{"formula": "Ti2FeIr", "sg": "P4/mmm", "xc": "r²SCAN", "average volume per atom [Å³/atom]": 14.1}
{"formula": "Au6AgIn3", "sg": "P21/m", "xc": "r²SCAN", "average volume per atom [Å³/atom]": 20.2}